Simulation summary

[r²SCAN] ScTa3 [C2/m, monoclinic]: formation energy = 0.04 eV/atom
[r²SCAN+U] Sr2FeCrO5 [Ima2, orthorhombic]: formation energy = -2.58 eV/atom
[r²SCAN] Li2Ti5Se8 [Cm, monoclinic]: formation energy = -1.35 eV/atom
[r²SCAN] Y2ZrBi2Se [P63/mmc, hexagonal]: formation energy = -1.14 eV/atom
[r²SCAN] SrAu5Al2As [Pmn21, orthorhombic]: formation energy = -0.51 eV/atom
[r²SCAN] Al2NbO5 [P-1]: formation energy = -3.04 eV/atom
[r²SCAN+rVV10] Co2NbTe6 [P63/mmc, hexagonal]: formation energy = -0.29 eV/atom
[r²SCAN+rVV10] AlSbO4 [P2/c], no spin: formation energy = -2.38 eV/atom
[r²SCAN] Zn2Al2O5 [P63/mmc, hexagonal]: formation energy = -2.39 eV/atom
[r²SCAN+rVV10] FeP3N6 [Ibam, orthorhombic]: formation energy = -0.45 eV/atom
[r²SCAN] NiZrWN4 [Imma, orthorhombic]: formation energy = -0.70 eV/atom
[r²SCAN+rVV10] GeAs2Se5 [P-421m, tetragonal], non-spin-polarized: formation energy = -0.12 eV/atom
[r²SCAN] Y3N [P3m1]: formation energy = -0.96 eV/atom
[r²SCAN] Sr2LaY3Bi2Se12 [Pc, monoclinic]: formation energy = -1.70 eV/atom
[r²SCAN] TaV2In [Cmmm, orthorhombic]: formation energy = -0.11 eV/atom
[r²SCAN] La3ZrN4 [P-1, triclinic]: formation energy = -1.61 eV/atom